When monoclinic AlGa3C2O2 (Pm, monoclinic) is calculated with revPBE+D3 (remark: doubtful: it includes the strain energy of another functional's geometry), the energy of mixing from Ga2CO and Al2CO in the R3m structure is -15.34 meV/atom.